DFT results

dissociation of adsorbed CH3CH(CH3)OH into adsorbed CH3C(CH3)OH and H on F-precovered Rh(111) (9.9 F atoms per nm²), 1.01 nm² cell
functional: harmonic transition-state theory on optB88-vdW//rev-vdW-DF2
remark: the same calculation in rev-vdW-DF2 missed its lab check on clean surfaces' barriers; the barrier may be too high, as the path starts above the reactants' lowest state; only an estimate, as no saddle converged; may be too fast, as any rise to the separated fragments isn't counted
lg(k_fwd/s⁻¹) at 200 °C: 1.0
lg(k_fwd/s⁻¹) at 300 °C: 3.1
lg(k_fwd/s⁻¹) at 400 °C: 4.6

reaction Ru(tmm)(CO)3* + O* → Ru(CO)3* + CH2C(CH2)CH2O* on Ru(10-11), tmm: trimethylenemethane
functional: harmonic transition-state theory on r2SCAN+rVV10//rev-vdW-DF2
remark: the same calculation in rev-vdW-DF2 missed its lab check on barriers; only an estimate, as no saddle converged
log10 of the forward rate constant in site⁻¹ s⁻¹ at 200 °C and unit coverages: -5.6
log10 of the forward rate constant in site⁻¹ s⁻¹ at 300 °C and unit coverages: -2.4
log10 of the forward rate constant in site⁻¹ s⁻¹ at 400 °C and unit coverages: -0.1

HCHO* → CH2* + O* on Mo(110) precovered with 1.7 C6H6/nm², 1.75 nm² cell
functional: harmonic transition-state theory on optB88-vdW//rev-vdW-DF2
remark: the same calculation in rev-vdW-DF2 missed its lab check on clean surfaces' barriers
lg(k_fwd/s⁻¹) at 200 °C: 8.9
lg(k_fwd/s⁻¹) at 300 °C: 9.7
lg(k_fwd/s⁻¹) at 400 °C: 10.2
log10 of the backward rate constant in site⁻¹ s⁻¹ at 300 °C and unit coverages: -5.4

reaction Zn(C2H5)2* → Zn(C2H5)* + C2H5* on Ir(111) precovered with 1.9 hfac per nm², 1.61 nm² cell, hfac: hexafluoroacetylacetonate
functional: harmonic transition-state theory on rev-vdW-DF2
remark: this method missed its lab check on clean surfaces' barriers; may be too fast, as any rise to the separated fragments isn't counted; further bonds break past the saddle
lg(k_fwd/s⁻¹) at 200 °C: 12.2
lg(k_fwd/s⁻¹) at 300 °C: 12.2
lg(k_fwd/s⁻¹) at 400 °C: 12.2
log10 of the unblocked reaction probability per gas-surface encounter at 300 °C (no blocking by the layer): 0.0

reaction Cu(hfac)(vtms)* → Cu(vtms)* + hfac* on Al-terminated θ-CuAl2(001) precovered with 1.6 hfac per nm², 1.83 nm² cell, hfac: hexafluoroacetylacetonate, vtms: vinyltrimethylsilane, SiC5H12
functional: harmonic transition-state theory on optB88-vdW//rev-vdW-DF2
remark: the same calculation in rev-vdW-DF2 missed its lab check on clean surfaces' barriers; the surface itself rearranges; the layer rearranges into a higher form than its reference, and a lower one may exist; may be too fast, as any rise to the separated fragments isn't counted
lg(k_fwd/s⁻¹) at 200 °C: 2.7
lg(k_fwd/s⁻¹) at 300 °C: 4.5
lg(k_fwd/s⁻¹) at 400 °C: 5.8

bond scission of adsorbed CH2CHCH that gives C2H2* and CH2* on the Al-terminated (10-11) surface of Ni2Al3
functional: harmonic transition-state theory on rev-vdW-DF2
remark: this method missed its lab check on barriers
lg(k_fwd/s⁻¹) at 200 °C: 1.8
lg(k_fwd/s⁻¹) at 300 °C: 3.7
lg(k_fwd/s⁻¹) at 400 °C: 5.1
log10 of the backward rate constant in site⁻¹ s⁻¹ at 300 °C and unit coverages: -0.2

dissociation step *Ru(PF3)4 → *Ru(PF3)3 + *PF3 on the (110) facet of RuAl terminated by both Al and Ru
functional: harmonic transition-state theory on r2SCAN+rVV10//rev-vdW-DF2
remark: the same calculation in rev-vdW-DF2 missed its lab check on barriers; the slab's lower magnetic state isn't used
lg(k_fwd/s⁻¹) at 200 °C: 7.0
lg(k_fwd/s⁻¹) at 300 °C: 8.1
lg(k_fwd/s⁻¹) at 400 °C: 8.8
log10 of the backward rate constant in site⁻¹ s⁻¹ at 300 °C and unit coverages: 0.0